First-principles data

With r²SCAN, we obtain for Ga substituting for Co in CoCr2O4 (I41/amd) (1 in 4) a net spin moment of the cell of 16 μB and a largest spin moment on one atom of 2.945 μB.

Calculations on the $\mathrm{Cl_{S}}^{0}$ defect in K$_2$SCl$_6$ (#225) (36 atoms per supercell) with r²SCAN yield a net spin moment of the cell of 0.999 μB and a largest spin moment on one atom of 0.301 μB.

Calculations on Si substituting for P in Zn2MnPN4 (Fmm2) (1 in 4) with r²SCAN (remark: doubtful) yield a net spin moment of the cell of 0.315 μB and a largest spin moment on one atom of 3.465 μB.

With r2SCAN+D3(BJ), we obtain for Zn substituting for In in KInO2 (R-3m) (1 in 7) a net spin moment of the cell of 1 μB and a largest spin moment on one atom of 0.138 μB.